Compound; Space group; Case; Functional; Remark; Result
TiPt2Au; Pmmn; -; r2SCAN; -; "EFG V_zz (Pt) -5.51 ×10²¹ V/m²; asymmetry parameter η of the Pt EFG tensor 0.04"
Pt2Rh5Fe; I4/mmm, No. 139; -; r2SCAN; -; "EFG V_zz (Pt) 2.58 ×10²¹ V/m²; asymmetry parameter η of the Pt EFG tensor 0.00"
CrZnP2O7; P-1, No. 2; -; r2SCAN + spin-orbit coupling; -; "orbital magnetic moment of chromium with spins along [−0.67 −0.08 1] -0.033 Bohr magnetons; orbital magnetic moment of chromium with spins along [−0.04 1 0.04] -0.011 Bohr magnetons"
In4P6N12S; Cm, No. 8; -; r2SCAN; -; polaron-renormalized hole effective mass 3.0 m_0
LaAuSb2; P4/nmm; -; SCAN; -; "longitudinal elastic wave velocity 3.47 km s⁻¹; shear-wave speed 1.82 km s⁻¹; Debye temp. 204 K"
RuAlSrO6; P312, No. 149; -; r2SCAN; -; "one-dimensional rms displacement of Sr atoms at 0 K 0.045 Å; one-dimensional rms displacement of Al atoms at 0 K 0.048 Å; one-dimensional rms displacement of Ru atoms at 0 K 0.034 Å; one-dimensional rms displacement of O atoms at 0 K 0.059 Å"
Pd9FeTa2; P4/mmm, No. 123; -; r2SCAN + spin-orbit coupling; -; "magneto-crystalline anisotropy energy density K_MCA 0.24 MJ/m³; anisotropy energy E_ani 0.27 meV per magnetic atom"
BiAgF4; P4/mmm, No. 123; vanadium dopant on a bismuth site; r2SCAN with HSE06 band edges; further charges may be stable; zero-phonon line energy E_ZPL for capture of a hole by the defect with charge 0 2.22 eV
Os3U; Pm-3m, No. 221; 189Os Mössbauer spectrum; r2SCAN; -; "eQV_zz(Os) -8.91 mm/s; EFG V_zz (Os) -12.5 ×10²¹ V/m²; asymmetry parameter η of the Os EFG tensor 0.00"
MgPd14Au; Amm2; -; r2SCAN; -; "EFG V_zz (Au) 12.5 ×10²¹ V/m²; asymmetry parameter η of the Au EFG tensor 0.24"
Sr4Cu2O7; P21/c; electrons; r2SCAN + spin-orbit coupling; The undoped crystal's own electrons and holes change the coefficient by 10 μV/K or more up to 10¹⁹ per cm³ at 900 K, and the second set's often at heavier doping and lower temperature too. Those values hang on the gap, and on giving electrons and holes the same relaxation time. r2SCAN usually makes a gap too narrow; "maximum PF/τ at 300 K 9.8 ×10¹⁰ W/(m K² s); maximum PF/τ at 600 K 10 ×10¹⁰ W/(m K² s); maximum PF/τ at 900 K 8.5 ×10¹⁰ W/(m K² s)"
Ag5CuF8; I-4; -; r2SCAN; -; "u_rms,∥c(Ag, 298 K) 0.179 Å; rms vibrational amplitude of silver in a direction perpendicular to c at 298 K 0.138 Å; u_rms,∥c(Cu, 298 K) 0.157 Å; rms vibrational amplitude of copper in a direction perpendicular to c at 298 K 0.113 Å; u_rms,∥c(F, 298 K) 0.205 Å; rms vibrational amplitude of fluorine in a direction perpendicular to c at 298 K 0.139 Å"
AuV6As; Pm-3, No. 200; -; r2SCAN + spin-orbit coupling; -; "magneto-crystalline anisotropy energy density K_MCA -0.53 MJ/m³; anisotropy energy E_ani -0.062 meV per magnetic atom"
PtRu2Ta; P4/mmm, No. 123; -; r2SCAN; -; "Ru quadrupolar coupling magnitude 10.1 MHz; highest nuclear quadrupole resonance frequency of ruthenium 2.78 MHz; EFG V_zz (Pt) -2.31 ×10²¹ V/m²; asymmetry parameter η of the Pt EFG tensor 0.00"
Zn5Au2Sr; Immm, No. 71; -; r2SCAN; -; "Au quadrupolar coupling magnitude 175 MHz; highest nuclear quadrupole resonance frequency of gold 91.8 MHz"
Zn2Sr2O2TeS; P3m1, No. 156; -; HSE06 + spin-orbit coupling; -; σ/τ at zero doping and T = 600 K 1.3e-05 ×10¹⁸ per Ω m s
CrFeB3; Cmcm; -; r2SCAN + spin-orbit coupling; -; "magneto-crystalline anisotropy energy density K_MCA 0.064 MJ/m³; anisotropy energy E_ani 0.0078 meV per magnetic atom"
TaFe4Pt; F-43m; -; r2SCAN; -; lowest plasmon frequency 16.95 eV
Rh5Mn4Mg; P4/mmm, No. 123; -; r2SCAN + spin-orbit coupling; -; "magneto-crystalline anisotropy energy density K_MCA -0.025 MJ/m³; anisotropy energy E_ani -0.0055 meV per magnetic atom"
IrAu5Zn6; C2/m; 193Ir Mössbauer spectrum; r2SCAN; -; "QS(Ir) 0.77 mm/s; EFG V_zz (Ir) 4.85 ×10²¹ V/m²; asymmetry parameter η of the Ir EFG tensor 0.42"
MnGa2Se4; P-42m; -; r2SCAN + spin-orbit coupling; -; "orbital moment per Mn atom (M ∥ c) 0.009 Bohr magnetons; μ_orb of Mn (spins ∥ a) 0.015 Bohr magnetons"
VP2S6; P1, No. 1; -; r2SCAN+rVV10; -; "rms displacement of V along the a axis at 298 K 0.092 Å; RMS atomic displacement (V, b axis, 298 K) 0.086 Å; u_rms,∥c(V, 298 K) 0.110 Å; rms displacement of P along the a axis at 298 K 0.087 Å; RMS atomic displacement (P, b axis, 298 K) 0.088 Å; u_rms,∥c(P, 298 K) 0.100 Å"
LaYIrGa; Amm2; -; r2SCAN; -; "EFG V_zz (Ir) -35.0 ×10²¹ V/m²; asymmetry parameter η of the Ir EFG tensor 0.49; Ir quadrupolar coupling magnitude 691 MHz; highest nuclear quadrupole resonance frequency of iridium 359 MHz"
BaIn2O4; P21/c; La on Ba's site, site 4e at 0.25 0.74 0.31, in the growth that favours it most; r2SCAN with HSE06 band edges; further charges may be stable; midgap formation energy -0.99 eV